DFT results

Within PET-MAD-S 1.6 (machine-learned potential), monoclinic As2 In6 P1 Sb3 (space group C2) is found to have a Hill-averaged shear modulus G_H of 22.61 GPa, a Young's modulus (Voigt–Reuss–Hill average) of 58.94 GPa, a highest phonon frequency at q = 0 for the cell used in the calculation of 289.6 cm-1, a mixing energy relative to In6PAs5 and In6PSb5 in the C222 structure of 12.11 meV atom⁻¹, a Poisson's ratio ν_H in the Hill approximation of 0.303 and a Vickers hardness (empirical model) of 3.414 GPa.
Within PET-OMat-S (machine-learned potential), Ni6GeAs (space group P4/mmm) is found to have a Hill-averaged shear modulus G_H of 77.77 GPa, a Young's modulus (Voigt–Reuss–Hill average) of 204.2 GPa, an elastic constant C11 of 267.7 GPa, an elastic constant C12 of 140.8 GPa, an elastic constant C13 of 138.6 GPa and an elastic constant C33 of 267.7 GPa.